{"compound": "Nb4Ga2CN", "space_group": "P-3m1", "method": "r2SCAN meta-GGA", "mean Bader basin volume V_Bader of Nb [Å³]": 13.9, "mean Bader basin volume V_Bader of Ga [Å³]": 18.2, "mean Bader basin volume V_Bader of C [Å³]": 10.6, "mean Bader basin volume V_Bader of N [Å³]": 10.3}
{"compound": "Zr6PtGe2", "space_group": "P-62m", "method": "r2SCAN meta-GGA", "mean Bader basin volume V_Bader of Zr [Å³]": 17.3, "mean Bader basin volume V_Bader of Pt [Å³]": 27.6, "mean Bader basin volume V_Bader of Ge [Å³]": 26.0}
{"compound": "CoPt6Zn", "space_group": "P4/mmm", "method": "r2SCAN meta-GGA", "mean Bader basin volume V_Bader of Co [Å³]": 9.7, "mean Bader basin volume V_Bader of Pt [Å³]": 16.2, "mean Bader basin volume V_Bader of Zn [Å³]": 9.8}
{"compound": "Ba2Ti6O11N2", "space_group": "C2/m", "method": "r2SCAN meta-GGA", "mean Bader basin volume V_Bader of Ba [Å³]": 23.8, "mean Bader basin volume V_Bader of Ti [Å³]": 7.1, "mean Bader basin volume V_Bader of O [Å³]": 13.7, "mean Bader basin volume V_Bader of N [Å³]": 13.6}
{"compound": "orthorhombic Ca2Fe2Y5", "space_group": "Cmce, No. 64", "method": "r2SCAN meta-GGA", "mean Bader basin volume V_Bader of Ca [Å³]": 25.7, "mean Bader basin volume V_Bader of Y [Å³]": 32.4, "mean Bader basin volume V_Bader of Fe [Å³]": 32.0}
{"compound": "rhombohedral F6SiZn", "space_group": "R-3, No. 148", "method": "r2SCAN meta-GGA", "mean Bader basin volume V_Bader of Zn [Å³]": 8.4, "mean Bader basin volume V_Bader of Si [Å³]": 2.3, "mean Bader basin volume V_Bader of F [Å³]": 12.9}
{"compound": "triclinic O11Sr4Zr4", "space_group": "P1, No. 1", "method": "r2SCAN meta-GGA", "mean Bader basin volume V_Bader of Sr [Å³]": 16.9, "mean Bader basin volume V_Bader of Zr [Å³]": 12.9, "mean Bader basin volume V_Bader of O [Å³]": 14.5}
{"compound": "CuSnSbTe3", "space_group": "P21/m", "method": "r2SCAN+rVV10", "mean Bader basin volume V_Bader of Cu [Å³]": 15.1, "mean Bader basin volume V_Bader of Sn [Å³]": 26.5, "mean Bader basin volume V_Bader of Sb [Å³]": 25.5, "mean Bader basin volume V_Bader of Te [Å³]": 36.6}
{"compound": "monoclinic HO4PRb2", "space_group": "P21, No. 4", "method": "r2SCAN meta-GGA", "mean Bader basin volume V_Bader of Rb [Å³]": 26.8, "mean Bader basin volume V_Bader of H [Å³]": 1.4, "mean Bader basin volume V_Bader of P [Å³]": 3.0, "mean Bader basin volume V_Bader of O [Å³]": 18.5}
{"compound": "orthorhombic GaGe2V2", "space_group": "Cmce, No. 64", "method": "r2SCAN meta-GGA", "mean Bader basin volume V_Bader of V [Å³]": 10.9, "mean Bader basin volume V_Bader of Ga [Å³]": 16.0, "mean Bader basin volume V_Bader of Ge [Å³]": 18.5}
{"compound": "monoclinic AuCuPd2Ti", "space_group": "P21/m, No. 11", "method": "r2SCAN meta-GGA", "mean Bader basin volume V_Bader of Ti [Å³]": 9.7, "mean Bader basin volume V_Bader of Pd [Å³]": 16.3, "mean Bader basin volume V_Bader of Cu [Å³]": 12.5, "mean Bader basin volume V_Bader of Au [Å³]": 19.3}
{"compound": "C12H20N4O12P4", "space_group": "P-1", "method": "r2SCAN+rVV10", "mean Bader basin volume V_Bader of C [Å³]": 9.6, "mean Bader basin volume V_Bader of H [Å³]": 4.3, "mean Bader basin volume V_Bader of P [Å³]": 3.0, "mean Bader basin volume V_Bader of O [Å³]": 17.4, "mean Bader basin volume V_Bader of N [Å³]": 13.6}